First-principles data

We ran r2SCAN on ScTiSbO₆ in P-31c and found that its m*_pol (electron) is 3.9 m_0. When FeNi in Pmmn is calculated with r²SCAN+SOC, the orbital moment of Fe for a-axis magnetisation is 0.044 μB and the orbital contribution to the Fe magnetic moment with spins oriented along the c axis is 0.050 μB. We ran r²SCAN+SOC on alpha-GdB₃O₆ and found that its magnetocrystalline anisotropy energy per unit volume is 0.095 MJ/m³ and its MAE is 0.058 meV per magnetic atom. When Ba₃Np₂O₄N₃ in P-1 is calculated with r2SCAN, the Np–N nearest-neighbor distance is 1.94 Å, the Np–O nearest-neighbor distance is 2.07 Å and the Ba–O nearest-neighbor distance is 2.58 Å. When PdSeO₄ in C2/c is calculated with r2SCAN, the Fröhlich α (electrons) is 2.19, the stabilisation energy of the electron polaron is 150 meV and the m*_pol (electron) is 6.7 m_0. We ran r2SCAN on LaRhSbO₆ in P312 and found that its 298 K rms displacement ⟨u_c²⟩^(1/2) of lanthanum atoms is 0.067 Å, its La RMS displacement ⊥ c at 298 K is 0.085 Å, its 298 K rms displacement ⟨u_c²⟩^(1/2) of rhodium atoms is 0.070 Å, its Rh RMS displacement ⊥ c at 298 K is 0.057 Å, its 298 K rms displacement ⟨u_c²⟩^(1/2) of antimony atoms is 0.071 Å and its Sb RMS displacement ⊥ c at 298 K is 0.059 Å. We ran HSE06 on NiAuI₄ in C2/m and found that its computed bandgap energy is 0.4 eV. We ran r²SCAN with HSE06 band edges on La on Ba's site in Ba2Y(CO3)2F3 in Pbcn and found that its zero-phonon line energy E_ZPL for capture of a hole by the defect with charge -1 is 5.38 eV, its reorganisation energy λ for hole capture by a centre of charge -1 is 1.96 eV, its mean phonon energy of the q → q + 1 hole-capture transition with q = -1 is 92 meV, its classical hole capture barrier (q = -1) is 1.49 eV, its emission maximum assuming radiative hole capture by a center of charge -1 is 3.42 eV and its emission linewidth at 300 K for hole capture by the -1 charge state is 1.03 eV. We ran r2SCAN on CsCr₄VSe₈ in P-1 and found that its magnitude of CQ(V) is 8.00 MHz and its max. NQR freq. (V) is 1.69 MHz. We ran r²SCAN+SOC on MnPd₈Au₂ in C2/m and found that its orbital magnetic moment of manganese with spins along [203] is 0.017 μB, its orbital magnetic moment of gold with spins along [203] is 0.015 μB, its Mn orbital moment for magnetization along [−0.21 0 1] is 0.017 μB and its Au orbital moment for magnetization along [−0.21 0 1] is 0.015 μB. We ran r²SCAN+SOC on Fe12As5 in R32 and found that its magnetocrystalline anisotropy energy per unit volume is -0.11 MJ/m³ and its MAE is -0.012 meV per magnetic atom. When the Cuᵢ defect in coesite (SiO₂) is calculated with r²SCAN with HSE06 band edges (remark: further charges may be stable), the (+1/−1) defect level above the top of the valence band is 5.90 eV and the (+1/−1) defect level below the bottom of the conduction band is 1.81 eV. We ran r2SCAN on La₈RuAg₂C in P-1 and found that its main component Vzz of the EFG tensor at Ru is -3.75 ×10²¹ V/m², its quadrupole asymmetry parameter for ruthenium is 0.56, its magnitude of CQ(Ru) is 41.7 MHz, its max. NQR freq. (Ru) is 11.9 MHz, its main component Vzz of the EFG tensor at Ag is -4.38 ×10²¹ V/m² and its quadrupole asymmetry parameter for silver is 0.42. When defect chalcopyrite HgGa₂Se₄ in I-4 is calculated with r²SCAN+rVV10, the main component Vzz of the EFG tensor at Hg is 4.38 ×10²¹ V/m², the quadrupole asymmetry parameter for mercury is 0.00, the magnitude of CQ(Hg) is 41.0 MHz and the max. NQR freq. (Hg) is 20.5 MHz. We ran r2SCAN on CeOs₂Si₂ in I4/mmm and found that its main component Vzz of the EFG tensor at Os is 15.5 ×10²¹ V/m², its quadrupole asymmetry parameter for osmium is 0.00, its magnitude of CQ(Os) is 322 MHz and its max. NQR freq. (Os) is 161 MHz. We ran r2SCAN on the 197Au Mössbauer spectrum of Ag₆AuZn₂ in C2/m and found that its Mössbauer quadrupole splitting of gold is -0.84 mm/s, its main component Vzz of the EFG tensor at Au is -7.88 ×10²¹ V/m² and its quadrupole asymmetry parameter for gold is 0.24. We ran r2SCAN on La₂ScHfPt₂ in Ibam and found that its main component Vzz of the EFG tensor at La is 1.70 ×10²¹ V/m², its quadrupole asymmetry parameter for lanthanum is 0.54, its magnitude of CQ(La) is 8.47 MHz and its max. NQR freq. (La) is 1.76 MHz. When Hf₂MnIr in Fm-3m is calculated with r2SCAN, the energy above the convex hull is 39 meV atom⁻¹. We ran r2SCAN on Cs₃HgH₅ in I4/mcm and found that its main component Vzz of the EFG tensor at Hg is -4.03 ×10²¹ V/m², its quadrupole asymmetry parameter for mercury is 0.00, its magnitude of CQ(Hg) is 37.7 MHz and its max. NQR freq. (Hg) is 18.8 MHz. When Fe₂Ni₅Al in I4/mmm is calculated with r²SCAN+SOC, the orbital contribution to the Fe magnetic moment with spins oriented along the c axis is 0.052 μB and the orbital moment of Fe for a-axis magnetisation is 0.047 μB. We ran r²SCAN+SOC on MnNi6Al in P4/mmm and found that its magnetocrystalline anisotropy energy per unit volume is -0.13 MJ/m³ and its MAE is -0.012 meV per magnetic atom. When Hf₂Ni₂Ir in P4/mbm is calculated with r2SCAN, the main component Vzz of the EFG tensor at Ir is 19.8 ×10²¹ V/m², the quadrupole asymmetry parameter for iridium is 0.00, the magnitude of CQ(Ir) is 391 MHz and the max. NQR freq. (Ir) is 195 MHz. We ran r²SCAN+rVV10 on a neutral In vacancy in In7GaP8 in F-43m (site 4a at 0 0 0, In-rich) (remark: ends as P on In's site beside a vacancy of P) and found that its defect formation enthalpy ΔHf is 3.6 eV. We ran r²SCAN+SOC on VCoNiZn in P4mm and found that its orbital contribution to the Ni magnetic moment with spins oriented along the c axis is 0.024 μB.